DFT results

| Formula | Case | Method | E_ads^RPA(H₂O) [eV] |
|---|---|---|---|
| rock-salt BrLi | (100) facet, sites: 1 | the study of adsorption in the RPA (on RPBE's orbitals and r2SCAN's structures) | -0.51 |